Computed values

According to r2SCAN+rVV10, the band of the torsion of OH bonded to Al (mixed with the torsion of OH2 bonded to Al; one mode per cell) on AlN(0001) slab with its topmost Al atoms present as 75% Al–OH and 25% Al–H₂O (1.0 nm² supercell) (remark: not checked against measurements; the slab has an unscreened polarization field; noisy force constants) has an infrared intensity (per cell, field normal to the surface) of 1.9 km/mol.
According to GGA-PBEsol, a single W adatom at a close-packed step of V(110) (remark: the same calculation in r2SCAN+rVV10 missed its lab check on barriers; the adatom is metastable, as it's lower once it enters or rearranges the surface) has a hopping barrier on the upper terrace of 0.313 eV, a hopping barrier along the step's foot of 0.325 eV, a barrier for descending the step by a hop, from its upper edge of 1.941 eV, a Ehrlich-Schwoebel barrier by a hop (descent saddle less terrace saddle) of 1.487 eV, a barrier for descending the step by exchange, from its upper edge of 0.122 eV and a Ehrlich-Schwoebel barrier by exchange (descent saddle less terrace saddle) of -0.332 eV.
According to r2SCAN with HSE06 band edges, the point defect Cr_{Mg} in MgZn₃Se₄ (P4̄3m) (ordered phase of the alloy) (remark: this method missed its lab check) has a lowest stable charge of -1 e.
At the HSE06 on r2SCAN geometries level, an O atom (bonded to 2 In and 1 Ga; 3.43 Å from the defect) at an O vacancy with one H 4.1 Å away (charge -1; as H on metal; the missing O was bonded to 2 Ga and 1 Zn; the metals nearest to the vacant site are In at 2.0 Å, In at 2.1 Å, In at 2.4 Å, Ga at 2.8 Å and Ga at 3.5 Å) in amorphous-phase InGaZnO₄ (remark: such values missed their lab check; a learned potential made the glass; it may ionize in a larger cell; metals trap two of the electrons, and in HSE06 such forms are almost never as stable as charge +1) shows a quadrupole coupling C_Q of ¹⁷O of 5.75 MHz.
At the PBEsol on HSE06 geometries level, silicon-site vanadium next to silicon-site boron in 4H-silicon carbide (P6₃mc) (4H polytype, charge -1, spin 1/2, on the hexagonal site of Si and the quasi-cubic site of Si, about C1 symmetry, nucleus: Si with 4 C at 1.88 to 1.90 Å, 3.01 Å from the atom with the most spin) shows a net spin on the atom (in its Voronoi cell) of 0.007 electrons.
According to r2SCAN+rVV10, the reaction Si-O + H2 → Si-H + H-O of one molecule with one Si-O bond in amorphous Hf2Si2O5N2 (at one 1.64 Å bond picked for a low transition state, with the attacked Si bonded to 3 O and 1 N, and the leaving O to 1 Si and 2 Hf at angles of 90° and 138° to the bond, with the molecule beside it, before it reacts) (remark: a learned potential made the glass) has a Bader charge of the attacked Si of 3.18 e, a Bader charge of the leaving O of -1.52 e, a Bader charge of the molecule's attacking H of 0.00 e and a Bader charge of the transferred H of 0.00 e.
At the rev-vdW-DF2 level, the reaction CH3CH2I* → C2H5* + I* on Ru(0001) precovered with 1.9 (EtCp) per nm² (1.59 nm² cell) (remark: this method missed its lab check on clean surfaces' barriers; further bonds break past the saddle) shows an activation barrier from the adsorbed reactant of 0.15 eV and a reverse activation barrier from the separately adsorbed products of 1.48 eV.
According to HSE06 ΔSCF on r2SCAN geometries, the V_{As}-Zn_{Ga} complex in CuAu-I ordered InGaAs₂ (P4̄m2) (In and Ga in alternate (001) planes (the real alloy is mostly random), charge 0, atom: In with 3 As at 2.69 to 2.75 Å and 1 In at 3.03 Å, 2.1 Å from the defect) (remark: such values missed their lab check, which had only other elements; one k-point can split like atoms by about 0.3 eV) has a core-level In 3d binding-energy shift (relative to the perfect crystal) of 0.00 eV.
At the r2SCAN on HSE06 geometries level, the N_{O}-N_{O} complex in HZO (Pc) (polar orthorhombic phase, Hf and Zr in alternate (001) planes, charge +3, spin 1/2, on the O site with 2 Hf and 1 Zr at a mean 2.11 Å and the O site with 2 Hf and 2 Zr at a mean 2.19 Å, about C1 symmetry, nucleus: N with 1 N at 1.17 Å, 1 Hf at 2.21 Å and 1 Zr at 2.26 Å, part of the defect, 1.17 Å from the atom with the most spin) (remark: in a test radical the isotropic part was over 25% off the all-electron value) shows an isotropic ¹⁴N hyperfine coupling a of 5.75 MHz and an axial ¹⁴N hyperfine coupling b (A∥ = a + 2b) of 18.3 MHz.
At the r²SCAN level, the point defect Ge_{Y} in cubic yttrium oxide (Ia3̄) (6-coordinate Y site, mean Y–O bond length 2.28 Å, spin-only moments 1 μB (charge 0) and 0 μB (charge -1)) (remark: one charge is never the lowest (negative U); such energies were too low in their lab check) shows a vertical emission energy if radiative (electron capture at charge 0) of 0.82 eV and a vertical photoionization energy (electron release from charge -1) of 3.56 eV.
According to PBEsol on r2SCAN+rVV10 geometries, a slab model of the monoclinic Hf₀.₅Zr₀.₅O₂ (1̄11) surface (P21/c, free-standing, 6 cation layers) (Ca-doped on Hf sites, 1 Ca and 1 O vacancy per 44 Å² cell, Hf and Zr alternating by plane, bare, dopants in the outermost cation layer) (remark: not checked against measurements) has a solution energy (taking up rock-salt CaO and giving off monoclinic HfO2) of -0.607 eV per Ca and a change on doping in the vacuum-level step (face near the dopants minus far face) of -0.81 eV.
At the LAK on r2SCAN geometries level, an O atom (bonded to 2 In and 1 Ga; 3.20 Å from the defect) at an O vacancy (charge +2; the missing O was bonded to 1 In and 2 Ga; nearest metals Ga at 2.1 Å, Ga at 2.2 Å, In at 2.9 Å, In at 3.3 Å and Ga at 3.4 Å) in amorphous In-Ga oxide (In:Ga = 1:2) (remark: such values missed their lab check; a learned potential made the glass) shows a quadrupole coupling C_Q of ¹⁷O of 4.47 MHz.
According to HSE06 on r2SCAN geometries, an O atom (bonded to 3 Ga; 2.73 Å from the defect) at an O vacancy holding one H (charge +1; as H on metal; the missing O was bonded to 3 Ga; nearest metals Ga at 1.6 Å, Ga at 1.9 Å, Ga at 3.0 Å, Ga at 3.2 Å and Ga at 3.6 Å) in non-crystalline Ga-Zn oxide of metal composition Ga:Zn = 5:1 (remark: such values missed their lab check; a learned potential made the glass; includes a lasting rearrangement of the glass) has a quadrupole coupling C_Q of ¹⁷O of 6.29 MHz.
According to HSE06, a Ga dangling bond (backed by three N) after O addition, near the interface of Si₃N₄ on the polar faces of GaN (depth 0.6 Å in the GaN, Ga-polar (0001) face against Si₃N₄, interface 1) (remark: one site in one model; a metastable level; a lower structure may be missing; the passivant also bonds to other atoms; the defect moves or rebonds away from this site; this method missed its lab check) has a transition level above valence band of GaN (+1/0) of 1.51 eV.
According to ωB97M-V//r2SCAN+rVV10, Cl₂ on the α-cristobalite SiO₂(101) facet with 4.9 F atoms per nm² (intact molecule, surface coverage 0.61 nm^-2) (remark: not checked against measurements) has an adsorption energy (negative if bound) of -0.27 eV.
At the HSE06 on r2SCAN+rVV10 geometries level, a Janus monolayer of NbOClI (NbOI₂-type) with Cl facing up and I facing down (relaxed from a polar initial structure) (remark: not checked against measurements) shows an in-plane 2D polarization of 120 pC/m, an electrostatic potential step (vacuum above minus below) of -1.056 V and an effective charge of a metal atom over its polar displacement of 9.5 e.